Simulation summary

[RPBE//r²SCAN+rVV10] initially clean GaAs(110) with 4.4 adsorbed HBr molecules per nm², simulation cell with a 1.35 nm² cross-section parallel to the surface (remark: r2SCAN+rVV10 missed its lab check on level shifts): shift of the vacuum level from the unmodified surface (against the potential deep in the slab) = 0.96 eV
[r²SCAN] monoclinic ZrO2 in P21/c, N on O's site, on the O site with 3 Zr neighbours at a mean 2.09 Å, net spin 0 μB at charge +3 and 1 μB at charge +2, in a metastable form at charge +3 (remark: one charge is never the lowest (negative U); a lower electronic state was found; such values missed their lab check): relaxation energy (charge +3, from the geometry of charge +2) = 0.84 eV, Huang Rhys factor (charge +3, from the geometry of charge +2) = 20, effective phonon energy (charge +3, along the +3/+2 configuration coordinate) = 34 meV, relaxation energy (charge +2, from the geometry of charge +3) = 1.17 eV, Huang Rhys factor (charge +2, from the geometry of charge +3) = 26, effective phonon energy (charge +2, along the +3/+2 configuration coordinate) = 39 meV
[PBEsol on HSE06 geometries] 4H-SiC in P6₃mc, F at the C position neighboring Sc at the Si position, 4H polytype, charge -1, spin 1/2, on the hexagonal site of Si and the quasi-cubic site of C, about Cs symmetry, nucleus: C with 4 Si at 1.88 to 1.94 Å, 3.46 Å from the atom with the most spin, mean of 2 alike: isotropic ¹³C hyperfine coupling a = 35.5 MHz, axial ¹³C hyperfine coupling b (A∥ = a + 2b) = 3.04 MHz, net spin on the atom (in its Voronoi cell) = 0.043 electrons
[r²SCAN] amorphous In-Zn oxide (In:Zn = 2:1), In atom (neighbours O at 2.07, 2.10, 2.12, 2.20, 2.21 and 2.44 Å; nearest metal Zn at 3.08 Å), defect-free, quenched sample 3 (remark: not checked against measurements; a learned potential made the glass): initial-state In 1s binding-energy shift (relative to its element's mean in the defect-free film) = -0.44 eV
[HSE06-D3//r²SCAN+rVV10] InMe3 adsorbed on GaN(10-10), with one NH2 on each top Ga and one H on each top N, intact molecule, surface coverage 1.01 nm^-2 (remark: not checked against measurements): adsorption energy (negative if bound) = -1.19 eV
[harmonic transition-state theory on r²SCAN+rVV10//rev-vdW-DF2] NH₃* + I* → NH₂* + HI* on W(110) (remark: the same calculation in rev-vdW-DF2 missed its lab check on barriers; a lower path, on which other bonds change too, may exist): log10 of the forward rate constant in s⁻¹ (200 °C, per site at unit coverages) = -9.9, log10 of the forward rate constant in s⁻¹ (300 °C, per site at unit coverages) = -6.0, log10 of the forward rate constant in s⁻¹ (400 °C, per site at unit coverages) = -3.2, log10 of the backward rate constant in s⁻¹ (300 °C, per site at unit coverages) = 7.8
[r²SCAN+rVV10] WS2 in P63/mmc, 2H polytype, in shear on (10-10) along [-12-10], other stresses relaxed: true shear stress (at 1.4% shear strain) = 1.38 GPa, true shear stress (at 3.5% shear strain) = 3.41 GPa, true shear stress (at 7% shear strain) = 6.59 GPa, true shear stress (at 10.5% shear strain) = 9.34 GPa
[rev-vdW-DF2//r²SCAN+rVV10] (111) surface of silicon with one H atop every top-layer Si atom, etch step (*Si)SiF3 + F(g) → *Si• + SiF4(g) (F• breaking the last Si-Si back bond), simulation cell with a 1.15 nm² cross-section parallel to the surface (remark: not checked against measurements; its electronic state is in doubt): reaction energy (from the separated reactants to the adsorbed products, before desorption) = -4.03 eV, desorption energy of the gaseous product = 0.20 eV
[rev-vdW-DF2] O in-diffusion at Si-terminated Mo₃Si(110), adsorbed oxygen at 10.3 atoms per nm² (7 per cell), only the most loosely bound atom below the surface, moving from its most favorable site at most 2.15 Å deep to the most favorable one between 2.15 and 4.3 Å deep (remark: not checked against measurements; metastable, as a structure with another adatom moved lies over 1 eV lower; not the effective barrier, as the route passes a lower minimum that would trap the atom): energy of the saddle point relative to the starting site (without zero-point energy) = 1.38 eV
[PBEsol] α-cristobalite SiO2(101) with 4.9 single silanols per nm², band of the bend of CH bonded to two C and Hf (the highest in wavenumber of 4 such; 2 modes per cell) at the reacting site after the step O-H* + Hf(MeCp)2Me(OMe) → O-Hf(MeCp)2Me* + MeOH, 1.6 nm² cell (remark: not checked against measurements; the product may have lower forms): infrared intensity (per cell, field normal to the surface) = 4.1 km/mol
[r²SCAN+rVV10//rev-vdW-DF2] decomposition of adsorbed SiH₂Cl₂ to adsorbed SiHCl₂ and adsorbed H on silicon-terminated C54 TiSi₂(111) with 15.4 preadsorbed fluorine atoms per square nanometer, 1.36 nm² of surface per periodic cell (remark: the same calculation in rev-vdW-DF2 missed its lab check on clean surfaces' barriers; the surface itself rearranges; the layer rearranges into a lower form than its reference; the layer has a lower arrangement that the search missed; counts from the reactant's rearranged layer; may include a further rebuilding of the surface): activation barrier from the adsorbed reactant = 1.41 eV
[DD-r²SCAN] monoclinic Ga₂O₃, Au at the Ga position, 6-fold O-coordinated Ga site, mean distance 2.00 Å, total magnetic moment 0 μB for q = 0 and 1 μB for q = -1 (remark: the host also self-traps holes; such barriers missed their lab check, and real ones can be far lower): Marcus capture barrier (hole capture at charge -1) = 0.92 eV
[ωB97M-V//r²SCAN+rVV10] amorphous HfOF₂ (a-HfOF₂), reaction Hf* + F* + Sn(acac)2(g) → Hf(acac)* + SnF(acac)(g) at a top Hf atom (originally bonded to 6 F), simulation cell with a 1.39 nm² cross-section parallel to the surface (remark: not checked against measurements; one site of one small amorphous model): reaction energy of the ligand's uptake = -0.89 eV
[CCSD(T)//ωB97X-D3(BJ)] gas-phase SiCl₂(CH₃)(N(CH₃)₂) + HCl ⟶ SiCl₃N(CH₃)₂ + CH₄: reaction enthalpy at 298 K = -81.1 kJ/mol
[r²SCAN] interstitially incorporated H close to where the HfO₂/SiO₂ stack meets a strained Si₀.₇₅Ge₀.₂₅(001) layer pseudomorphic to Si, depth 1.3 Å into a-SiO₂ above interface 1, the upper Si₀.₇₅Ge₀.₂₅(001) face, Si coordination 1 at charge +1 and 1 at charge -1 (remark: one site in one model; shallow levels aren't counted): stable charge across the gap of Si0.75Ge0.25 = -1 e
[r²SCAN] bixbyite In2O3 in Ia-3, C on O's site next to W on In's site, charge +3, on the In site with 6 O at 2.13 to 2.23 Å, atom: O with 1 C at 1.53 Å, 1 W at 2.01 Å and 1 In at 2.47 Å, 1.5 Å from the defect: Bader charge of O (ground state) = -1.08 e, change in the Bader charge of O (from the perfect crystal) = 0.21 e
[TASK] a Si vacancy with added 2 H near the interface of Si4O5N2 on Si(001), 3.4 Å into the Si from interface 1 (remark: one site in one model; one charge is only metastable; the same calculation in HSE06 missed its lab check): transition level above valence band of Si (+1/0) = -0.40 eV, transition level above valence band of Si (-1/-2) = 1.30 eV
[ωB97X-D3(BJ)] gas-phase conversion of SiH₃N(CH₃)₂ to SiH₃OC(CH₃)(O) via protonolysis by CH₃C(O)OH with release of HN(CH₃)₂: Si-N distance (reacting bond in the first reactant) = 1.72 Å, Si-N Mayer bond order (reacting bond in the first reactant) = 1.11, Hirshfeld charge on the Si in the first reactant = 0.34 e, H-O distance (reacting bond in the second reactant) = 0.97 Å, H-O Mayer bond order (reacting bond in the second reactant) = 0.95
[TASK on r²SCAN+rVV10 geometries] Zn_In-substituted γ-InSe (R3m) at an Zn fraction of 3.12% on the In site, 5.3×10²⁰ cm⁻³, bulk layered host, neutral dopants in periodic supercell geometry at the site neighboring 3 Se and 1 In (bottom half of the layer in z), lattice held at undoped r2SCAN+rVV10 values, site sym. 3m, w/o SOC (remark: the same calculation in HSE06 missed its lab check; another form is close in energy, and other methods may prefer it): calculated change in the band gap on doping (between the host-like band edges) = -0.046 eV
[BEEF-vdW on rescaled rev-vdW-DF2 geometries] hexagonal MoSi₂(101̄1), Si termination, with F in a subsurface interstitial site, 5.6 F/nm² adlayer (4 per cell), weakest-bound atom placed in its most stable position 2.15 to 4.3 Å beneath the surface, all others adsorbed (remark: the same calculation in rev-vdW-DF2 missed its lab check on pure metals; metastable, as a structure with a displaced host atom lies lower): energy relative to F on the surface = 5.20 eV
[r²SCAN+rVV10//rev-vdW-DF2] step CH₃CH(CH₃)OH* → CH₃C(CH₃)OH* + H* on DMPD-precovered Ru(0001) (1.3 DMPD/nm²), 1.59 nm² cell, dmpd: 2,4-dimethylpentadienyl (remark: the same calculation in rev-vdW-DF2 missed its lab check on clean surfaces' barriers): activation barrier from the adsorbed reactant = 0.78 eV
[HISS] an O vacancy with added 2 F near the interface of Al2O3 on cation-terminated In0.5Ga0.5As(001), 0.1 Å into the In0.5Ga0.5As from interface 1, the upper cation-terminated (001) face of In0.5Ga0.5As against Al2O3 (remark: one site in one model; one charge is only metastable; a nearby site is lower; a lower state of another sort isn't counted; the same calculation in HSE06 missed its lab check): transition level above valence band of In0.5Ga0.5As (0/-2) = 1.29 eV
[r²SCAN on r²SCAN+rVV10 geometries] rutile SnO₂(110) hydroxylated to 4.7 terminal OH and 4.7 bridging OH per nm², C atom (in CH4InO; bonded to 3 H and In) of the adsorbed product of the step O-InMe2* + H2O → O-InMe(OH)* + CH4 (earlier: InMe3 binds at O-H and loses Me as CH4), adsorption density 0.78 nm⁻² (remark: the product may have lower forms): Bader charge of C (ground state) = -0.39 e, Bader charge of C (with the core hole, counting its charge) = -1.21 e, adsorbate's gain of Bader electrons with the core hole (which overstates the charge transfer) = 0.19
[HSE06] polar orthorhombic (Pca21) HfO₂ with Y on 12.5% of the cation sites and compensating vacancies on 3.12% of the O sites, with the dopants filling adjacent cation planes in turn, normal to the polar phase's b axis, no applied stress, Hf₂₈Y₄O₆₂ model cell, single-domain crystal, axis convention: 1 the longest axis, 3 parallel to P on the fluorite-referenced branch (remark: not checked against measurements): elastic constant C44 = 81 GPa, elastic constant C55 = 64 GPa, elastic constant C66 = 103 GPa